[r2SCAN] CdS₄Te₂Zn₅ (Cm): alloy formation enthalpy from the Imm2 parent compounds Zn₃S₂Te and Cd₃S₂Te = 14.48 meV per atom
[HSE06] Cd₅S₄Te₂Zn (P1): alloy formation enthalpy from the Imm2 parent compounds Zn₃S₂Te and Cd₃S₂Te = 7.347 meV per atom